Calculated properties

one additional Cl atom incorporated in an amorphous Ta4N matrix, in one cell, at the highest saddle of the easiest endless path, with nearby atoms Ta 2.26, Ta 2.26, Ta 2.40, Ta 2.44 Å away by DFT-r2SCAN (remark: a learned potential made the glass) -> magnitude of the imaginary mode of Cl in a rigid host, lowest of three modes 163 cm⁻¹, vibrational wavenumber of Cl in the frozen host (intermediate of three modes) 309 cm⁻¹, Cl vib. freq. (highest of 3, fixed host) 523 cm⁻¹